Computed values

crystal; space group; case; method; remark; result
diamond cubic Si; -; vacancy complexed with a substitutional S impurity, charge -1, spin 1/2, about Cs symmetry, nucleus: Si with 4 Si at 2.36 to 2.38 Å, 6.24 Å from the atom with the most spin, mean of 2 alike; DD-PBE0 on HSE06 geometries; sensitive to the k-mesh; spin-up minus spin-down electron count in the atom's Voronoi cell 0.016 electrons
α-quartz SiO2; P3221; Ga on Si's site next to N on O's site, charge +1, spin 1/2, about C1 symmetry, nucleus: Si with 3 O at 1.59 to 1.63 Å and 1 N at 1.82 Å, 1.82 Å from the atom with the most spin; DD-PBE0 on HSE06 geometries; -; spin-up minus spin-down electron count in the atom's Voronoi cell 0.006 electrons
monoclinic HfO₂; -; vacant Hf site, charge -1, spin 1/2, about C1 symmetry, nucleus: Hf with 7 O at 2.02 to 2.26 Å, 3.1 Å from the atom with the most spin; HSE06 hybrid DFT; the state is in doubt; "spin-up minus spin-down electron count in the atom's Voronoi cell 0.001 electrons; atomic d spin population ρ_d (PAW sphere) 0.001 electrons"
4H-SiC; -; F interstitial complexed with the F interstitial, 4H polytype, charge -1, spin 1/2, about Cs symmetry, nucleus: Si with 4 C at 1.89 Å, 3.04 Å from the atom with the most spin; PBEsol on HSE06 geometries; this charge is never the stable one; spin-up minus spin-down electron count in the atom's Voronoi cell 0.003 electrons